{"compound": "Dy3Na3Se8Sn", "space_group": "R-3m, no. 166", "method": "hybrid DFT (HSE06)", "remark": "4f levels left out", "calculated energy band gap [eV]": 0.83}
{"compound": "Cs2HHgO", "space_group": "P21/m, no. 11", "method": "r2SCAN+rVV10", "R(450 nm) [%]": 4, "R(550 nm) [%]": 19, "R(633 nm) [%]": 29, "R(650 nm) [%]": 29}
{"compound": "V3Rh4Zn", "space_group": "Pmma", "method": "DFT (r2SCAN)", "mean atomic volume [Å^3/atom]": 13.5}
{"compound": "CrO8Pa2Tl", "space_group": "Cmmm, no. 65", "method": "r2SCAN shifted to the HSE06 gap", "refractive index at 589 nm for light polarized along a": 2.22, "nb(589 nm)": 2.12, "refractive index nc at 589 nm": 2.31}